2H-SnS2, freestanding sheet, thickness of 4 layers / HSE06@PBE / calculated bandgap energy 2.2 eV; vs experiment: SnS2 (P-3m1): band gap = 2.27 eV (monolayer)
CoPtGeSi (space group Pmc2_1), (010) facet, 18.1 Å thin film / PET-OMat-S (machine-learned potential) / surface energy 1.6 J m⁻²